Computed values

1. Rb3Mg2HgCl9 [P-3m1]: r²SCAN+rVV10 effective hole mass parallel to the ab plane 2.1 m₀, hole effective mass along the c axis 10 m₀
2. InAl2Br8 [C2/m, #12]: r²SCAN+rVV10 magnetic moment per atom 0.00 μB per atom
3. V5Si [Cmmm, #65]: r2SCAN meta-GGA magnetic moment per atom 0.00 μB per atom
4. BaAgPuS3 [Cmcm, #63]: r²SCAN+rVV10 Pu-projected spin moment magnitude from a calculation with spin-orbit coupling 4.58 μB, total spin moment (SOC included) 4.86 μB per formula unit
5. ScPt2Zn3 [P6/mmm, #191]: r2SCAN meta-GGA interband part of Im ε(ω) at a photon energy of 3 eV 10, interband part of Im ε(ω) at a photon energy of 5 eV 6.5
6. NaSn2IBr4 [C2/m]: r²SCAN+rVV10 energy above hull (E_hull) 30 meV atom⁻¹, cohesion energy 2.92 eV per atom, calculated density 4.84 g/cc, formation energy per atom including spin-orbit coupling -0.979 eV per atom
7. K2Ti2O5 [C2/m]: r2SCAN meta-GGA density of states effective mass for electrons 4.6 m₀, N_C (300 K) 2.5e+20 cm^-3, gap to the next-higher conduction band 1.09 eV, hole effective mass m_p* 3.6 m₀, m*_DOS,h 4.1 m₀, effective density of states in the valence band at room temperature 2.1e+20 cm^-3
8. CoNiAl2 [P4/mmm, #123]: r2SCAN meta-GGA J_s 0.18 T, spin polarization at the Fermi level 23 %
9. HfFeRhGa [F-43m, #216]: r2SCAN meta-GGA bulk modulus B 174 GPa
10. NiV2S4 [C2/m, #12]: r2SCAN meta-GGA modulus of rigidity 54.9 GPa, E 134 GPa, Poisson coefficient 0.22, calculated density 4.26 g/cc, bulk modulus 80.5 GPa, universal anisotropy factor A_U 0.19
11. Cs(NH3)2Te [C2/c, #15]: r²SCAN+rVV10 C_abs/V of a small sphere in water (400–700 nm) 1.8 μm²/μm³, C_abs/V of a small sphere in water (700–1350 nm) 15 μm²/μm³
12. Tm2OsB6 [Pbam, #55]: r2SCAN meta-GGA Tm 5d PDOS per atom integrated over occupied states 2.1, occupied Tm 5d band center relative to the Fermi level -4.43 eV, Os 5d PDOS per atom integrated over occupied states 6.7, occupied Os 5d band center relative to the Fermi level -3.80 eV, B 2p PDOS per atom integrated over occupied states 2.5, occupied B 2p band center relative to the Fermi level -4.80 eV
13. C30H36S4 [P-1, #2]: r²SCAN+rVV10 nearest-neighbour C–H distance 1.08 angstrom, smallest carbon–carbon separation d_min 1.36 angstrom, nearest-neighbour C–S distance 1.71 angstrom
14. Magnéli phase V6O11: HSE06 hybrid DFT calculated E_g^dir 1.55 eV
15. Li2EuGeO4 [I-42m]: r²SCAN shifted to the HSE06 gap static index of refraction (electronic only) 1.84, ion-clamped dielectric constant 3.38, index of refraction n for 589 nm light 1.97, long-wavelength birefringence 0.039, optical birefringence at 589 nm 0.053, optical absorption edge at 1 μm⁻¹ (direct transitions only) 2.26 eV
16. K3La2USe6 [C2/m, #12]: HSE06 hybrid DFT calculated E_g^dir 1.40 eV